{"compound": "Zr2TiNi2Pd2As4", "space_group": "Pm", "method": "DFT-r2SCAN", "4d-projected local density of states at the Fermi level per eV per zirconium atom": 0.16, "3d-projected local density of states at the Fermi level per eV per titanium atom": 0.28, "3d-projected local density of states at the Fermi level per eV per nickel atom": 0.15, "4d-projected local density of states at the Fermi level per eV per palladium atom": 0.061, "4s-projected local density of states at the Fermi level per eV per arsenic atom": 0.003, "4p-projected local density of states at the Fermi level per eV per arsenic atom": 0.062}
{"compound": "Mg2 Pu1 Sb2", "space_group": "P-3m1", "method": "DFT-HSE06", "calculated electronic band gap [eV]": 0.0}
{"compound": "Ru1 Sc3 Zn2", "space_group": "Cmmm", "method": "DFT-r2SCAN", "size of the Zn NMR quadrupolar coupling CQ [MHz]": 1.20, "highest Zn NQR frequency [MHz]": 0.336}
{"compound": "Ag2 As1 Li1 Se4", "space_group": "I-4", "method": "r2SCAN+rVV10 shifted to the HSE06 gap", "calculated offset of the absorption onset above the band gap [eV]": 0.09, "direct absorption onset at α = 10 μm⁻¹ [eV]": 1.86, "absorption coefficient at 589 nm from direct transitions [per μm]": 43, "limiting efficiency of a 0.5-micrometre-thick solar cell based on the direct absorption spectrum [%]": 30.9}
{"compound": "In3 Sn1 Te4", "space_group": "I4/mmm", "system": "Sn-119 Moessbauer spectrometry", "method": "r2SCAN+rVV10", "isomer shift at Sn nuclei (CaSnO₃ or SnO₂ standard) [mm/s]": 3.35, "quadrupolar splitting for Sn [mm/s]": 0.09, "principal EFG component Vzz at the Sn site [×10²¹ V/m²]": -1.10, "(Vxx − Vyy)/Vzz at the Sn site": 0.00}
{"compound": "CsTiBr4", "space_group": "C2/c", "method": "DFT-HSE06", "calculated electronic band gap [eV]": 2.9}
{"compound": "Ge1 Mn3 S7", "space_group": "P1", "method": "r2SCAN+rVV10", "Pugh ratio (K/G)": 1.69, "compressional wave velocity [km s⁻¹]": 4.01, "sound velocity vT (shear mode) [km s⁻¹]": 2.31, "average speed of sound [km s⁻¹]": 2.56, "Debye temperature TD [K]": 278, "κ_min [W/mK]": 0.64}
{"compound": "Br5 Cs2 I1 Zr1", "space_group": "I4mm", "method": "r2SCAN+rVV10", "volume per atom [A^3/atom]": 37}
{"compound": "LiAgRhCl6", "space_group": "P-31c", "method": "DFT-r2SCAN", "calculated electronic band gap [eV]": 0.0}
{"compound": "LaYH2I4", "space_group": "P-6m2", "method": "r2SCAN+rVV10", "volume per atom [A^3/atom]": 28}
{"compound": "YRh2Al5", "space_group": "Immm", "method": "DFT-r2SCAN", "volume-specific absorption cross-section σ_abs/V of a small sphere in H₂O (400–700 nm) [μm²/μm³]": 18, "volume-specific absorption cross-section σ_abs/V of a small sphere in H₂O (700–1350 nm) [μm²/μm³]": 5.5}
{"compound": "Ba2SrO3", "space_group": "Immm", "method": "DFT-r2SCAN", "first-order pressure coefficient of the electronic gap [meV/GPa]": -34.5, "calculated slope of Eg versus the natural logarithm of volume [eV]": 2.75, "calculated hydrostatic deformation potential of the lowest direct gap (dE/d ln V) [eV]": 2.75, "bulk modulus [GPa]": 79.6}
{"compound": "Br9 Cs3 Li1 Pu2", "space_group": "P-3m1", "method": "r2SCAN+U", "average Bader volume of Cs [Å³]": 42.6, "average Bader volume of Li [Å³]": 4.0, "average Bader volume of Pu [Å³]": 22.6, "average Bader volume of Br [Å³]": 42.4}
{"compound": "SrLa3Rh4O12", "space_group": "Pm", "method": "DFT-r2SCAN", "average Bader volume of Sr [Å³]": 15.2, "average Bader volume of La [Å³]": 17.1, "average Bader volume of Rh [Å³]": 11.5, "average Bader volume of O [Å³]": 11.4}
{"compound": "Ag3 Au1 Ba4", "space_group": "Pmm2", "method": "DFT-r2SCAN", "bare intraband plasma frequency ħω_p [eV]": 3.58, "minimum unscreened ħω_p over polarizations [eV]": 2.71, "lowest plasmon energy ħω_pl [eV]": 7.41, "−ε1/ε2 at 633 nm": 0.51, "opaque-surface solar absorptance α_sol [%]": 44, "light transmittance τv of a 10 nm layer [%]": 48}
{"compound": "As2 Sb1", "space_group": "C2/m", "method": "r2SCAN+rVV10", "mean imaginary part of the interband dielectric function from 800 to 2500 nm": 8.8}
{"compound": "F6 In2 Na1 V1", "space_group": "R-3m", "method": "DFT-HSE06", "calculated electronic band gap [eV]": 3.3}
{"compound": "C2 Ta1 V2", "space_group": "R-3m", "method": "DFT-r2SCAN", "number of electrons in occupied 5d states per Ta atom": 3.8, "number of electrons in occupied 3d states per V atom": 3.8, "occupied V 3d band center relative to the Fermi level [eV]": -2.56, "number of electrons in occupied 2p states per C atom": 3.3, "occupied C 2p band center relative to the Fermi level [eV]": -4.89}
{"compound": "Ca1 Pd3 Sb1", "space_group": "Imma", "method": "DFT-r2SCAN", "average Bader volume of Ca [Å³]": 13.6, "average Bader volume of Pd [Å³]": 20.6, "average Bader volume of Sb [Å³]": 23.7}
{"compound": "B6 Fe2 Y5", "space_group": "R-3m", "method": "DFT-r2SCAN", "remark": "metallic, and in good metals electrons carry most of the heat", "Pugh ratio (K/G)": 1.22, "compressional wave velocity [km s⁻¹]": 5.84, "sound velocity vT (shear mode) [km s⁻¹]": 3.66, "average speed of sound [km s⁻¹]": 4.03, "Debye temperature TD [K]": 481, "κ_min [W/mK]": 1.2}
{"compound": "Pd1 Si1 Ti1", "space_group": "Pnma", "method": "DFT-r2SCAN", "ρλ figure of merit along the worst transport axis [×10⁻¹⁶ Ω m²]": 123}
{"compound": "CoMn(PO4)2", "space_group": "P1", "method": "r2SCAN+U shifted to the HSE06 gap", "calculated offset of the absorption onset above the band gap [eV]": 0.13, "direct absorption onset at α = 10 μm⁻¹ [eV]": 2.62, "absorption coefficient at 589 nm from direct transitions [per μm]": 0.00, "limiting efficiency of a 0.5-micrometre-thick solar cell based on the direct absorption spectrum [%]": 16.2}
{"compound": "ZrCo2B2", "space_group": "I4/mmm", "method": "DFT-r2SCAN", "real permittivity ε′ at 633 nm": -1.4, "dielectric loss factor ε″ at 633 nm wavelength": 25}
{"compound": "ordered Na₀.₅Li₀.₅HgCl₃", "space_group": "R-3", "method": "r2SCAN+rVV10 shifted to the HSE06 gap", "long-wavelength refractive index": 1.87, "ε_inf": 3.51, "optical constant n at 589 nm": 1.92, "optical birefringence (λ → ∞)": 0.215, "birefringence Δn at 589 nm": 0.247, "Abbe number": 23}